[MACE-MPA-0+D3(BJ) (machine-learned potential)] Ca2AgO6I (space group R3), +4.5% uniaxial strain along [1-100]: energy relative to the unstrained cell = 7.298 meV/atom, uniaxial stress, positive in tension = 3.749 GPa
[PBEsol] ordered Hg₀.₂Zn₀.₈Te (space group I4̄m2), sheared by +2.4% between the [100] and [001] axes: energy relative to the unstrained cell = 1.519 meV/atom, shear stress = 0.697 GPa
[rVV10] ordered W₀.₇₅Mo₀.₂₅Se₂ (space group P6̄m2), (0001) plane strained biaxially by -2.4%: energy relative to the unstrained cell = 16.49 meV/atom, mean in-plane stress, positive in tension = -5.357 GPa
[r2SCAN] sodium palladium hydride (Na₂PdH₆) (space group Fm3̄m), uniaxial strain ε = +3% along [001]: energy relative to the unstrained cell = 1.128 meV/atom, uniaxial stress, positive in tension = 1.135 GPa
[PBEsol] Al₂In₂N₃Sb (space group Pm), (100) plane strained biaxially by -1.5% (remark: doubtful): energy relative to the unstrained cell = 4.349 meV/atom
[bond-order (force field)] ZnTe (space group F-43m), -1% biaxial strain in the (001) plane: energy relative to the unstrained cell = 1.188 meV/atom, mean in-plane stress, positive in tension = -0.704 GPa
[GFN1-xTB (tight binding)] open-framework silicon (Si24) (space group Cmcm), +1.6% [010] uniaxial strain, lateral dimensions fixed: energy relative to the unstrained cell = 2.780 meV/atom, uniaxial stress, positive in tension = 2.302 GPa
[MACE-MPA-0+D3(BJ) (machine-learned potential)] fergusonite lutetium niobate, uniaxial strain ε = +2.4% along [100]: energy relative to the unstrained cell = 3.353 meV/atom, uniaxial stress, positive in tension = 3.339 GPa
[PBEsol] dihafnium sulfide (Hf₂S) (space group P6₃/mmc), (0001) plane strained biaxially by -1.5%: energy relative to the unstrained cell = 6.393 meV/atom, mean in-plane stress, positive in tension = -3.482 GPa
[PET-OMat-S (machine-learned potential)] ordered Mg₀.₅Zn₀.₅S (space group Pna2₁), +1% biaxial (001) strain at constant perpendicular cell length: energy relative to the unstrained cell = 1.891 meV/atom, mean in-plane stress, positive in tension = 1.371 GPa
[PET-OMat-S (machine-learned potential)] MgO (space group Fm-3m), +1.2% biaxial strain in the (110) plane: energy relative to the unstrained cell = 3.033 meV/atom, mean in-plane stress, positive in tension = 4.147 GPa
[r²SCAN+D4] indium(III) oxide (In₂O₃) (space group C2/m), uniaxial strain ε = +3% along [100]: energy relative to the unstrained cell = 2.818 meV/atom, uniaxial stress, positive in tension = 1.340 GPa
[r2SCAN] ordered Ga₀.₅Al₀.₅N (space group P4/mmm), uniaxial strain ε = -1.5% along [100]: energy relative to the unstrained cell = 3.374 meV/atom, uniaxial stress, positive in tension = -7.922 GPa
[PBEsol] copper bismuth tungsten oxide (CuBiW₂O₈) (space group P1), (001) plane strained biaxially by -1%: energy relative to the unstrained cell = 1.540 meV/atom, mean in-plane stress, positive in tension = -1.864 GPa
[PBEsol] Zn2TeSe (space group Cm), +2.4% biaxial strain in the (001) plane: energy relative to the unstrained cell = 3.485 meV/atom, mean in-plane stress, positive in tension = 0.767 GPa
[PBEsol] ZnZrF6 (space group R-3), +1.6% uniaxial strain along [0001], other dimensions held: energy relative to the unstrained cell = 0.897 meV/atom, uniaxial stress, positive in tension = 1.341 GPa